volume diffusion of aluminum in iridium | r2SCAN (remark: this method missed its lab check) | E_m(Al_Ir–V_Ir): 2.50 eV